Calculated properties

## Ta2ZrHfN4 [R3m]
r2SCAN meta-GGA results
density: 12.74 g/cm³
mean distance to the closest neighbouring atom: 2.219 Å
lattice constant a: 3.171 Å
lattice parameter c: 30.86 Å
⟨d⟩ from the Ta site to its 6 NNs: 2.207 Å

## Sc2MgTe4 [R-3m]
r2SCAN+D3(BJ) results
density: 5.148 g/cm³
mean distance to the closest neighbouring atom: 2.875 Å
lattice constant a: 4.140 Å
lattice parameter c: 40.72 Å
⟨d⟩ from the Sc site to its 6 NNs: 2.947 Å

## CrMn4Si3 [I4/mcm]
r2SCAN meta-GGA results
remark: doubtful
density: 6.000 g/cm³
mean distance to the closest neighbouring atom: 2.405 Å
lattice constant a: 9.208 Å
lattice parameter c: 4.648 Å
⟨d⟩ from the Mn site to its 15 NNs: 2.740 Å

## hafnium monosilicide [Cmmm]
r2SCAN meta-GGA results
density: 9.817 g/cm³
mean distance to the closest neighbouring atom: 2.702 Å
lattice constant a: 3.868 Å
lattice constant b: 4.788 Å
lattice parameter c: 3.774 Å
⟨d⟩ from the Hf site to its 12 NNs: 2.943 Å
experiment: HfSi (FeB type, Pnma): density 10.27 g/cm³

## Ag4Ni4Bi [I4/mmm]
r2SCAN meta-GGA results
density: 10.41 g/cm³
mean distance to the closest neighbouring atom: 2.531 Å
lattice constant a: 8.223 Å
lattice parameter c: 4.130 Å
⟨d⟩ from the Ni site to its 12 NNs: 2.740 Å

## Pt3Fe3Mn2 [R-3m]
DFT (PBEsol) results
remark: not the ground state
density: 13.28 g/cm³
mean distance to the closest neighbouring atom: 2.600 Å
lattice constant a: 2.708 Å
lattice parameter c: 50.92 Å
⟨d⟩ from the Pt site to its 12 NNs: 2.687 Å

## Ni3PdFeTi3 [P4mm]
DFT (PBEsol) results
density: 7.744 g/cm³
mean distance to the closest neighbouring atom: 2.569 Å
lattice constant a: 2.697 Å
lattice parameter c: 14.21 Å
⟨d⟩ from the Ti site to its 12 NNs: 2.647 Å

## Al4Ga2InSc3P10 [C2]
HSE06 hybrid DFT results
density: 2.977 g/cm³
mean distance to the closest neighbouring atom: 2.426 Å
lattice constant a: 5.580 Å
lattice constant b: 28.90 Å
lattice parameter c: 5.581 Å
lattice angle β of the conventional cell: 90.08 degrees